When the reaction Al(Me-amd)(C2H5)2* → Al(C2H5)2* + Me-amd* on Al-terminated θ-CuAl2(001) (Me-amd: N,N'-dimethylacetamidinate) is calculated with optB88-vdW//rev-vdW-DF2 (remark: this method puts whole depositions too far uphill), the ΔEr (each adsorbed species calculated separately) is 0.35 eV.
When the reaction SiHCl* → SiH* + Cl* on Si-terminated TiSi(210) (axes b < c < a) is calculated with RPBE//rev-vdW-DF2 (remark: not checked against measurements), the ΔEr (each adsorbed species calculated separately) is 0.02 eV.
We ran optB88-vdW//rev-vdW-DF2 on *BH2F → *BH2 + *F over Mo(321) (remark: not checked against measurements) and found that its ΔEr (each adsorbed species calculated separately) is -1.21 eV.
When the reaction Ru(Me-amd)(CO)2* → Ru(Me-amd)(CO)* + CO* on Ru/Si-terminated CsCl-type RuSi(110) (Me-amd: N,N'-dimethylacetamidinate) is calculated with optB88-vdW//rev-vdW-DF2 (remark: this method puts whole depositions too far uphill), the ΔEr (each adsorbed species calculated separately) is -0.08 eV.
When the decomposition SiClN(CH3)2* → SiN(CH3)2* + Cl* over Si-terminated IrSi(011), indexed with b < a < c is calculated with rev-vdW-DF2 (remark: not checked against measurements), the ΔEr (each adsorbed species calculated separately) is 0.38 eV.
We ran rev-vdW-DF2 on detachment of the CCHCHCHCH ring from W(cyclo[CCHCHCHCH])* on W(110), with both the ring and W remaining adsorbed (remark: this method puts whole depositions too far uphill) and found that its ΔEr (each adsorbed species calculated separately) is 0.05 eV.
When splitting of CCHCHC(CH)CHC* into co-products CCHCHCCHC* and CH* on the (0001) face of ruthenium is calculated with RPBE//rev-vdW-DF2 (remark: not checked against measurements), the ΔEr (each adsorbed species calculated separately) is -0.50 eV.
When the step AlCl* + H* ⟶ HCl* + Al* on the mixed Al/Sc-terminated Al3Sc(111) slab is calculated with RPBE//rev-vdW-DF2 (remark: this method puts whole depositions too far uphill), the ΔEr (each adsorbed species calculated separately) is 1.85 eV.
We ran optB88-vdW//rev-vdW-DF2 on TiF4* dissociation into TiF3* and F* on Si-terminated C54 TiSi2(111) with 8.8 Si adatoms per nm² (A = 1.36 nm²) (remark: this method puts whole depositions too far uphill) and found that its ΔEr (each adsorbed species calculated separately) is 0.01 eV.
When the reaction H* + H* → H2(g) (recombinative desorption) at neighbouring atoms of two dimers in one row (Si-H and Si-H) on H-terminated Si(001)-(2×1) with a single Sn atom as the dimer partner of the first atom (surface supercell of 2.36 nm²) is calculated with r2SCAN+rVV10 (remark: not checked against measurements), the ΔE_rxn (separated products) is 2.32 eV, the energy of reaction to the adsorbed products (desorption not included) is 2.27 eV and the desorption energy of the gas-phase product is 0.04 eV.
When the reaction O-[C3H9Si]* + Zr(NMe2)4 → O-Zr(NMe2)3* + [C3H9Si]NMe2 (Zr(NMe2)4 = tetrakis(dimethylamido)zirconium) at a full inhibitor layer of (dimethylamino)trimethylsilane (bound by SiMe3(NMe2) + H* → SiC3H9* + C2H7N; 3.0 per nm²), less one molecule per cell, on hydroxylated (-111) surface of monoclinic ZrO2, with 4.5 bridging OH groups per nm² (supercell area of 1.33 nm²) is calculated with HSE06-D3(BJ)//r2SCAN+rVV10 (remark: not checked against measurements), the E(adsorbed products) − E(separated reactants) is -0.27 eV and the overall energy change of reaction from isolated reactants to isolated products is -0.49 eV.
When *SiCl4 → *SiCl3 + *Cl over Rh(111) is calculated with RPBE//rev-vdW-DF2 (remark: not checked against measurements), the ΔEr (each adsorbed species calculated separately) is -1.32 eV.
We ran RPBE//rev-vdW-DF2 on the reaction AlH(acac)* → Al(acac)* + H* on Al/Ir-terminated IrAl(110) (acac: acetylacetonate) (remark: this method puts whole depositions too far uphill; a bond is so stretched that an adsorbate may be little more than its pieces) and found that its ΔEr (each adsorbed species calculated separately) is -0.04 eV.
When the reaction OH* + CF3COOH → O2CCF3* + H2O (surface group's replacement) on hydroxylated (111) surface of bixbyite-type In2O3, bearing 3.4 bridging OH groups per square nanometre (surface supercell of 1.78 nm²) is calculated with rev-vdW-DF2//r2SCAN+rVV10 (remark: not checked against measurements), the energy change from the separated reactants to the separated products, at the energetically preferred site found is -0.93 eV.
When the reaction Ru(tmm)(CO)3 → Ru(tmm)(CO)2* + CO (Ru(tmm)(CO)3 = tricarbonyl(trimethylenemethane)ruthenium) at a full inhibitor layer of trimethoxy(propyl)silane (bound by Si(nPr)(OMe)3 + H* → SiC5H13O2* + CH4O; 2.8 per nm²), less one molecule per cell, on amorphous SiO2 with 4.1 OH per 100 Å² of surface (supercell area of 1.45 nm²) is calculated with r2SCAN+rVV10 (remark: not checked against measurements; one patch of a glass that a learned potential made; the separated products may be too high; the slab has a lower form), the overall energy change of reaction from isolated reactants to isolated products is 0.73 eV.
We ran RPBE//rev-vdW-DF2 on the reaction CH3CHCH* → CH2CHCH* + H* on Si-terminated CoSi2(111) (remark: not checked against measurements) and found that its ΔEr (each adsorbed species calculated separately) is 0.31 eV.
When the reaction TiCp(NH)* → Ti(Cp)* + NH* on N/Ti-terminated TiN(100) is calculated with RPBE//rev-vdW-DF2 (remark: this method puts whole depositions too far uphill), the ΔEr (each adsorbed species calculated separately) is 1.82 eV.
We ran RPBE//r2SCAN+rVV10 on the etch step *IrF3 + *F → IrF4(g) (the Ir is an adatom, and takes F from the terrace) on Ir(111) whose terrace holds 1.0 F atoms per nm² (cell area 1.02 nm²) (remark: not checked against measurements; the open-shell product is less sure) and found that its ΔE_rxn (to separated products) is 1.57 eV, its desorption energy of the volatile product is 0.95 eV and its product desorption energy, starting from its lowest-energy adsorption mode found is 1.14 eV.
When the reaction MoF6 → MoF5* + F* (opening one of the surface's Si-N bonds) on β-Si3N4(0001) slab carrying 6.0 OH and 6.0 NH surface groups per nm² (supercell area of 1.50 nm²) is calculated with optB88-vdW//r2SCAN+rVV10 (remark: not checked against measurements; other bonds change too; the slab has a lower form), the E(adsorbed products) − E(separated reactants) is 0.93 eV.
When the decomposition SiH2N(CH3)2* → SiHN(CH3)2* + H* over Si-terminated PtSi(011), indexed with b < a < c is calculated with RPBE//rev-vdW-DF2 (remark: not checked against measurements), the ΔEr (each adsorbed species calculated separately) is -0.42 eV.
When the reaction O3* → O2* + O* on Cu(111) is calculated with rev-vdW-DF2 (remark: not checked against measurements), the ΔEr (each adsorbed species calculated separately) is -1.63 eV.
When the reaction cyclo[CH(SiCl)CHCHCHCH]* → (Cp)* + SiCl* on Ni/Si-terminated NiSi(111) is calculated with r2SCAN+rVV10//rev-vdW-DF2 (remark: not checked against measurements), the ΔEr (each adsorbed species calculated separately) is -0.99 eV.
We ran rev-vdW-DF2//r2SCAN+rVV10 on the reaction O-H* + ZnEt2 → O-ZnEt* + C2H6 (first ligand exchange) on hydroxylated wurtzite ZnO(0001), with 5.6 bridging OH per nm² (1.08 nm² cell) (remark: not checked against measurements; other bonds change too; the polar slab has an unscreened field) and found that its reaction energy after desorption of the gaseous product, relative to the separated reactants is -1.33 eV and its desorption energy of the gas-phase product is 0.30 eV.
We ran RPBE//rev-vdW-DF2 on the reaction Ni(EtCp)2* + H* → Ni(EtCp)* + EtCpH* on Si-terminated NiSi2(111) (EtCpH: 1-ethylcyclopentadiene) (remark: this method puts whole depositions too far uphill) and found that its ΔEr (each adsorbed species calculated separately) is -1.48 eV.